MgNb2B6 (space group P6/mmm) by r²SCAN → crystal density 5.53 g/cm3, atomization energy per atom 6.38 eV/atom, density of states at the Fermi level 0.164 per eV per atom
BiSn2 (space group R-3m, rhombohedral) by r²SCAN → crystal density 6.76 g/cm3, atomization energy per atom 2.90 eV/atom, density of states at the Fermi level 0.08 per eV per atom
PtRb2 (space group Fm-3m, cubic) by r²SCAN → crystal density 5.01 g/cm3, energy relative to the most stable decomposition products 123 meV atom⁻¹, atomization energy per atom 2.41 eV/atom
Be3MgGeN4 (space group P3m1, trigonal) by r²SCAN → crystal density 3.94 g/cm3, energy relative to the most stable decomposition products 125 meV atom⁻¹, atomization energy per atom 4.90 eV/atom
V2TiO4 (space group Fd-3m, cubic) by r²SCAN+U → crystal density 4.59 g/cm3, energy relative to the most stable decomposition products -3 meV atom⁻¹
Zr13Mg4O30 (space group P-1, triclinic) by r²SCAN → crystal density 5.31 g/cm3, energy relative to the most stable decomposition products 84 meV atom⁻¹, atomization energy per atom 7.05 eV/atom
Fe4SrRbP4 (space group P4/mmm, tetragonal) by r²SCAN → crystal density 4.51 g/cm3, energy relative to the most stable decomposition products 20 meV atom⁻¹, atomization energy per atom 4.10 eV/atom, density of states at the Fermi level 0.64 per eV per atom
CsInSb4 (space group Fdd2) by r²SCAN → crystal density 5.49 g/cm3, atomization energy per atom 2.47 eV/atom
β-MoGe2 (space group I4/mmm, tetragonal) by GGA-PBEsol → crystal density 9.00 g/cm3, energy relative to the most stable decomposition products 7 meV atom⁻¹, density of states at the Fermi level 0.21 per eV per atom [observed: density 8.91 g/cm³ (β, MoSi2 type, X-ray)]
AlGaSiO4 (space group R3c, rhombohedral) by r²SCAN → crystal density 2.86 g/cm3, energy relative to the most stable decomposition products 138 meV atom⁻¹, atomization energy per atom 5.80 eV/atom
YSm5N4 (space group P2/c, monoclinic) by r²SCAN → crystal density 7.46 g/cm3, energy relative to the most stable decomposition products 58 meV atom⁻¹, density of states at the Fermi level 0.29 per eV per atom
FeMg4O5 (space group I4/m, tetragonal) by r²SCAN+U → crystal density 4.07 g/cm3, energy relative to the most stable decomposition products 8 meV atom⁻¹